Computed values

[hybrid DFT (HSE06)] Hf0.5Zr0.5O2 (polar orthorhombic Pca2₁) doped with Gd on 12.5% of the cation sublattice and charge-balanced by vacancies on 3.12% of O sites, stress-free, one quasi-random Hf14Zr14Gd4O62 cell, single domain, axis 1 the long one and 3 along the polarization as counted from fluorite (remark: not checked against measurements): piezoelectric tensor component d33 = -0.5 pm/V, piezoelectric tensor component d31 = 0.6 pm/V, piezoelectric tensor component d32 = -2.8 pm/V, piezoelectric tensor component d15 = 2.6 pm/V, piezoelectric tensor component d24 = 8.5 pm/V, d33,f with in-plane substrate clamping, along c = -1.32 pm/V
[harmonic transition-state theory on optB88-vdW//rev-vdW-DF2] reaction CH3C(C)CHC(CH)CH3* + O* → CH3C(CH)CHC(C)CH2* + OH* on the Ru(10-15) surface (remark: the same calculation in rev-vdW-DF2 missed its lab check on barriers): log10(kf/s⁻¹) at 200 °C, per site at unit coverages = 0.3, log10(kf/s⁻¹) at 300 °C, per site at unit coverages = 2.5, log10(kf/s⁻¹) at 400 °C, per site at unit coverages = 4.1, log10 of the backward rate constant in site⁻¹ s⁻¹ at 300 °C and unit coverages = 2.3
[hybrid DFT (HSE06)] ZB GaAs, B–vacancy complex (B_{Ga}–Va_{As}), in its lowest form at each charge (remark: an unsure charge correction): Ω_rel for q = +3 with EF at the valence-band maximum = 8.2 Å^3, relaxation volume for q = +3, EF at the CBM = 64.5 Å^3
[transition-state theory on ωB97M-V//r2SCAN+rVV10] Si0.5Ge0.5(100), with OH on each dimer's Si and H on its Ge, on alternate sides of the row, reaction OH* + aniline → NHPh* + H2O, 1.22 nm² cell, gas at 10 Pa (remark: r2SCAN+rVV10 missed its lab check on sticking probabilities; one random arrangement of the alloy; with estimated vibrations): log10 of the net turnover frequency in s⁻¹ at 150 °C, neglecting competing reactions = -11.5, log10 of the net turnover frequency in s⁻¹ at 250 °C, neglecting competing reactions = -9.5, log10 of the net turnover frequency in s⁻¹ at 350 °C, neglecting competing reactions = -8.2, log10 of the net turnover frequency in s⁻¹ at 450 °C, neglecting competing reactions = -7.3